{"compound": "Rb2Li2SiO4", "space_group": "P-1", "system": "Si vacancy", "method": "r2SCAN with HSE06 band edges", "remark": "further charges may be stable", "unpaired-spin count for q = -4": 0.00}
{"compound": "PrOBr", "space_group": "No. 129", "system": "Cl_O", "method": "r2SCAN+rVV10 with HSE06 band edges", "remark": "further charges may be stable", "unpaired-spin count for q = +1": 0.00, "unpaired-spin count for q = 0": 1}
{"compound": "Li2HfO3", "space_group": "C2/c", "system": "Al on Hf's site", "method": "r2SCAN with HSE06 band edges", "remark": "further charges may be stable", "unpaired-spin count for q = 0": 1, "unpaired-spin count for q = -1": 0.00}
{"compound": "walstromite (Ca2BaSi3O9)", "system": "Al_Si, on the 2i (0.38, 0.4, 0.78) site", "method": "r2SCAN with HSE06 band edges", "remark": "further charges may be stable", "unpaired-spin count for q = 0": 1, "unpaired-spin count for q = -1": 0.00}